| formula | symmetry | lab value | functional | result |
|---|---|---|---|---|
| FeO | C2/c | FeO (wüstite, NaCl type, Fm-3m): density 5.7 g/cm³ (iron-deficient Fe1-xO) | r2SCAN+U | density 5.67 g/cm³ |
| LiLa2TaO6 | I4/m | - | r²SCAN | density 7.43 g/cm³; energy above competing phases 35 meV/atom; cohesive energy 6.81 eV/atom |
| FeAl3O6 | R3 | - | r²SCAN | formation energy -2.86 eV/atom |
| La3Al4B12 | P4/mmm | - | GGA-PBE | bulk modulus 125 GPa |
| Hf4SnB2Te | #187 | - | r²SCAN | bulk modulus 125 GPa |
| BaCo2As2 | #139 | - | GGA-PBEsol | formation energy -0.66 eV/atom |
| Li6Mg3Si2 | #25 | - | HSE06 | density 1.42 g/cm³; energy above competing phases 69 meV/atom |
| Sr3GaP3 | Cmce | - | r2SCAN+rVV10 | magnetic moment 0.00 μB/atom |